Computed values

We ran hybrid DFT (HSE06) on HfNb7C6Si2 in P3m1, No. 156 and found that its formation energy from the elements is -0.71 eV/atom.
We ran hybrid DFT (HSE06) on Y2IrSi2 in C2/m, No. 12 (remark: doubtful: it includes the strain energy of another functional's geometry) and found that its formation energy from the elements is -1.10 eV/atom.
We ran AM05 on Nb2TiVS2O6 in Amm2 (remark: doubtful: it includes the strain energy of another functional's geometry) and found that its formation energy from the elements is -2.14 eV/atom.
We ran DFT-PBEsol on In4Bi3SbO8 in R-3m, No. 166 and found that its formation energy from the elements is -1.24 eV/atom.